subsurface interstitial N under the stepped Ir(211) surface, 1.4 N atoms/nm², most stable site 2.15 to 4.3 Å deep; RPBE on rescaled rev-vdW-DF2 geometries (remark: the same calculation in rev-vdW-DF2 missed its lab check on pure metals); reaction energy ΔE for NH3(g) → absorbed N + 3/2 H2(g) (ΔE < 0 exothermic): 3.87 eV; energy difference ΔE with respect to N at the surface adsorption site: 3.39 eV
subsurface N interstitial in Al3Sc(111) (Al/Sc termination), 1.1 N/nm², most stable site at a depth of 2.15–4.3 Å; RPBE on rescaled rev-vdW-DF2 geometries (remark: the same calculation in rev-vdW-DF2 missed its lab check on pure metals); reaction energy ΔE for NH3(g) → absorbed N + 3/2 H2(g) (ΔE < 0 exothermic): 0.38 eV; energy difference ΔE with respect to N at the surface adsorption site: 0.41 eV
oxygen interstitial in the subsurface region of C54-TiSi2(111) (Si-terminated), axes a < b < c, 1.5 O atoms/nm², most stable site up to 2.15 Å deep; rev-vdW-DF2 (remark: this method missed its lab check on pure metals; the clean surface is partly reconstructed); energy change on absorbing O from H2O(g) and releasing H2(g) (negative if energetically favourable): 0.50 eV; energy difference ΔE with respect to O at the surface adsorption site: 1.66 eV
C absorbed interstitially just under the Si-terminated (112) surface of WSi2 (tetragonal), 1.2 C/nm², most stable site at a depth of 2.15–4.3 Å; rev-vdW-DF2 (remark: this method missed its lab check on pure metals; a host atom moved far off its site); energy of absorption of carbon with respect to gaseous CH4 minus 2 H2 (negative when exothermic): 4.10 eV; energy difference ΔE with respect to C at the surface adsorption site: 1.96 eV
interstitial oxygen just below the copper (110) surface, O: 1.8 at./nm², strongest-binding site ≤ 2.15 Å deep; RPBE on rescaled rev-vdW-DF2 geometries (remark: the same calculation in rev-vdW-DF2 missed its lab check on pure metals); energy change on absorbing O from H2O(g) and releasing H2(g) (negative if energetically favourable): 2.53 eV; energy difference ΔE with respect to O at the surface adsorption site: 1.53 eV
subsurface N interstitial at the Si-terminated IrSi(011) surface, axes b < a < c, 1.3 N atoms/nm², most stable site 2.15 to 4.3 Å deep; BEEF-vdW on rescaled rev-vdW-DF2 geometries (remark: the same calculation in rev-vdW-DF2 missed its lab check on pure metals; a whole plane shifted sideways, so it may depend on the slab's size); reaction energy ΔE for NH3(g) → absorbed N + 3/2 H2(g) (ΔE < 0 exothermic): 2.76 eV; energy difference ΔE with respect to N at the surface adsorption site: 1.12 eV
subsurface O interstitial at the Si-terminated Mo3Si(110) surface, O: 1.5 at./nm², strongest-binding site ≤ 2.15 Å deep; BEEF-vdW on rescaled rev-vdW-DF2 geometries (remark: the same calculation in rev-vdW-DF2 missed its lab check on pure metals); energy change on absorbing O from H2O(g) and releasing H2(g) (negative if energetically favourable): 2.46 eV; energy difference ΔE with respect to O at the surface adsorption site: 3.00 eV
interstitial nitrogen just below the ruthenium (0001) surface, 1.7 N/nm², most stable site at a depth of 2.15–4.3 Å; r²SCAN+rVV10 on rescaled rev-vdW-DF2 geometries (remark: the same calculation in rev-vdW-DF2 missed its lab check on pure metals); reaction energy ΔE for NH3(g) → absorbed N + 3/2 H2(g) (ΔE < 0 exothermic): 2.90 eV; energy difference ΔE with respect to N at the surface adsorption site: 3.23 eV
subsurface C interstitial in CoAl(110) (Al/Co termination), C: 1.5 at./nm², strongest-binding site ≤ 2.15 Å deep; RPBE on rescaled rev-vdW-DF2 geometries (remark: the same calculation in rev-vdW-DF2 missed its lab check on pure metals); energy of absorption of carbon with respect to gaseous CH4 minus 2 H2 (negative when exothermic): 2.72 eV; energy difference ΔE with respect to C at the surface adsorption site: 0.79 eV
subsurface F interstitial at the Si-terminated TaSi2(10-12) surface, 1.0 F/nm², most stable site at a depth of 2.15–4.3 Å; rev-vdW-DF2 (remark: this method missed its lab check on pure metals; a host atom moved far off its site); solution energy E_sol of F relative to HF(g) − ½ H2(g) (E_sol < 0 exothermic): 2.44 eV; energy difference ΔE with respect to F at the surface adsorption site: 3.64 eV
subsurface interstitial H under the Ni-terminated δ-Ni2Si(100) surface, axes b < a < c, 1.9 H atoms/nm², most stable site 2.15 to 4.3 Å deep; BEEF-vdW on rescaled rev-vdW-DF2 geometries (remark: the same calculation in rev-vdW-DF2 missed its lab check on pure metals; the clean slab may be magnetic); absorption energy per H atom with respect to H2 gas (negative when exothermic): 1.04 eV
subsurface interstitial Cl under the Si-terminated tetragonal MoSi2(112) surface, 1.2 Cl atoms/nm², most stable site up to 2.15 Å deep; rev-vdW-DF2 (remark: this method missed its lab check on pure metals; a host atom moved far off its site; metastable, as a structure with a displaced host atom lies over 1 eV lower); solution energy E_sol of Cl relative to HCl(g) − ½ H2(g) (E_sol < 0 exothermic): 6.61 eV; energy difference ΔE with respect to Cl at the surface adsorption site: 8.12 eV
interstitial nitrogen just below the rhodium (111) surface, N: 1.8 at./nm², strongest-binding site ≤ 2.15 Å deep; rev-vdW-DF2 (remark: this method missed its lab check on pure metals); reaction energy ΔE for NH3(g) → absorbed N + 3/2 H2(g) (ΔE < 0 exothermic): 1.69 eV; energy difference ΔE with respect to N at the surface adsorption site: 1.36 eV
Al-terminated θ-CuAl2(001) with subsurface interstitial P, 1.4 P/nm², most stable site at a depth of 2.15–4.3 Å; rev-vdW-DF2 (remark: this method missed its lab check on pure metals; a whole plane shifted sideways, so it may depend on the slab's size; metastable, as a structure with a displaced host atom lies lower); reaction energy ΔE for PH3(g) → absorbed P + 3/2 H2(g) (ΔE < 0 exothermic): 1.25 eV; energy difference ΔE with respect to P at the surface adsorption site: 2.69 eV
interstitial carbon just below the molybdenum (110) surface, 1.8 C/nm², most stable site at a depth of 2.15–4.3 Å; rev-vdW-DF2 (remark: this method missed its lab check on pure metals); energy of absorption of carbon with respect to gaseous CH4 minus 2 H2 (negative when exothermic): 2.25 eV; energy difference ΔE with respect to C at the surface adsorption site: 1.18 eV
subsurface interstitial P under the Ni/Si-terminated NiSi(111) surface, axes b < a < c, 1.3 P atoms/nm², most stable site up to 2.15 Å deep; r²SCAN+rVV10 on rescaled rev-vdW-DF2 geometries (remark: the same calculation in rev-vdW-DF2 missed its lab check on pure metals; metastable, as a structure with a displaced host atom lies over 1 eV lower); reaction energy ΔE for PH3(g) → absorbed P + 3/2 H2(g) (ΔE < 0 exothermic): 2.30 eV; energy difference ΔE with respect to P at the surface adsorption site: 3.60 eV
subsurface H interstitial at the Al-terminated RuAl(100) surface, 1.4 H/nm², most stable site at a depth of 2.15–4.3 Å; BEEF-vdW on rescaled rev-vdW-DF2 geometries (remark: the same calculation in rev-vdW-DF2 missed its lab check on pure metals); absorption energy per H atom with respect to H2 gas (negative when exothermic): 0.60 eV; energy difference ΔE with respect to H at the surface adsorption site: 0.83 eV
subsurface H interstitial at the Si-terminated NiSi2(111) surface, 2.0 H/nm², most stable site at a depth of 2.58–5.16 Å; BEEF-vdW on rescaled rev-vdW-DF2 geometries (remark: the same calculation in rev-vdW-DF2 missed its lab check on pure metals); absorption energy per H atom with respect to H2 gas (negative when exothermic): 1.65 eV; energy difference ΔE with respect to H at the surface adsorption site: 1.91 eV
subsurface H interstitial at the Al-terminated Al3Ta(110) surface, 1.4 H/nm², most stable site at a depth of 2.15–4.3 Å; RPBE on rescaled rev-vdW-DF2 geometries (remark: the same calculation in rev-vdW-DF2 missed its lab check on pure metals); absorption energy per H atom with respect to H2 gas (negative when exothermic): 0.63 eV; energy difference ΔE with respect to H at the surface adsorption site: 0.47 eV
subsurface interstitial N under the ferromagnetic Co(0001) surface, 2.1 N atoms/nm², most stable site up to 2.15 Å deep; BEEF-vdW on rescaled rev-vdW-DF2 geometries (remark: the same calculation in rev-vdW-DF2 missed its lab check on pure metals); reaction energy ΔE for NH3(g) → absorbed N + 3/2 H2(g) (ΔE < 0 exothermic): 1.74 eV; energy difference ΔE with respect to N at the surface adsorption site: 1.12 eV
subsurface interstitial O under the Co/Si-terminated CoSi(100) surface, 1.3 O atoms/nm², most stable site 2.15 to 4.3 Å deep; r²SCAN+rVV10 on rescaled rev-vdW-DF2 geometries (remark: the same calculation in rev-vdW-DF2 missed its lab check on pure metals; the slab may have a lower magnetic state; the clean slab may be magnetic); energy change on absorbing O from H2O(g) and releasing H2(g) (negative if energetically favourable): 3.12 eV